At the r²SCAN level, TiPd6Ag [P4/mmm] shows an elastic shear modulus of 54.0 GPa, a modulus of elasticity in tension of 147 GPa, a Poisson ratio of 0.36, a ρ of 10.9 g/cm^3, a bulk modulus of 172 GPa and a universal elastic anisotropy (A$_U$) of 2.0.

At the r²SCAN level, Cu$_3$WO$_6$ [Pa$\bar{3}$] shows an elastic shear modulus of 57.7 GPa, a modulus of elasticity in tension of 151 GPa, a Poisson ratio of 0.31, a ρ of 6.69 g/cm^3, a bulk modulus of 131 GPa and a universal elastic anisotropy (A$_U$) of 0.02. When it is measured, the density is 6620 kg/m³.

According to r²SCAN, Zr$_3$C$_2$ [C2/m] has an elastic shear modulus of 110 GPa, a modulus of elasticity in tension of 269 GPa, a Poisson ratio of 0.22, a ρ of 6.28 g/cm^3, a bulk modulus of 162 GPa and a universal elastic anisotropy (A$_U$) of 0.11.

At the r2SCAN+U level, BaCoRuO6 [P312] shows an elastic shear modulus of 39.9 GPa, a modulus of elasticity in tension of 106 GPa, a Poisson ratio of 0.33, a ρ of 5.23 g/cm^3, a bulk modulus of 92.8 GPa and a universal elastic anisotropy (A$_U$) of 1.5.